Computed values

Formula & Symmetry & System & Method & Volume [Å3/atom] \\
\hline
rhombohedral NiAl$_2$B$_6$ & R$\bar{3}$m & - & MACE-MPA-0 (machine-learned potential) & 8.2 \\
stannite copper manganese tin sulfide & - & +2.25% (001) biaxial strain & PBEsol & 20.0 \\
trigonal MoNbS$_2$Se$_2$ & P3m1 & - & PBE+D3(BJ) & 19.1 \\
B2 RhAl & Pm-3m & - & RPBE & 13.8 \\